With GGA-PBEsol, we obtain for ordered ZnS0.5Se0.5 (space group P3m1, no. 156) ((0001) biaxial strain, ε = +1.6%) a harmonic average of the effective mass of holes over crystal directions of 0.330 m_e, an energy relative to the unstrained structure of 4.253 meV per atom and a mean biaxial stress (tension positive) of 2.159 GPa.
With rev-vdW-DF2, we obtain for a sheet of titanium disulphide (constrained to the SnS2 lattice) (remark: doubtful) a harmonic average of the effective mass of holes over crystal directions of 0.991 m_e.